DFT results

With DD-r²SCAN, we obtain for the complex formed by Cl replacing C and As replacing Si (ClC–AsSi) in 4H-SiC (on a hexagonal Si lattice site and a quasi-cubic C lattice site, total spin moment 1 μB in the +3 charge state and 0 μB in the +2 charge state) (remark: the pair isn't bound at some charges; other motions may carry the capture; such barriers missed their lab check, and real ones can be far lower) a Marcus activation energy for electron capture by the defect in charge state +3 of 1.66 eV.